Calculated properties

| compound | system | theory | remark | optical (vertical) defect level for charge -1 → -2, referenced to the valence band edge of GaAs [eV] | structural relaxation energy after vertical charging, q = -1 to q = -2 [eV] | optical (vertical) defect level for charge -2 → -1, referenced to the valence band edge of GaAs [eV] | structural relaxation energy after vertical charging, q = -2 to q = -1 [eV] | mass-weighted distortion ΔQ (-1/-2) [amu^½ Å] |
|---|---|---|---|---|---|---|---|---|
| near-interface V_As in a pseudomorphic Al₀.₂₅Ga₀.₇₅As/GaAs(001) heterostructure | 0.7 Å into the GaAs from interface 1, at a site bonded to 4 Ga | HSE06 | one site in one model; a metastable level; the defect moves or rebonds away from this site; not converged with the cell's size; this method missed its lab check; includes rebonding | 1.62 | 0.42 | 0.38 | 0.82 | 18.9 |